DFT results

| compound | symmetry | system | method | q_Bader(Fe) [e] | atomic magnetic moment of iron [μB] | Ω_rel [Å³] | closest Fe-Si contact [Å] |
|---|---|---|---|---|---|---|---|
| TiSi₂ | No. 63 | interstitial Fe | DFT (r2SCAN) | -1.86 | 0 | 14.4 | 2.11 |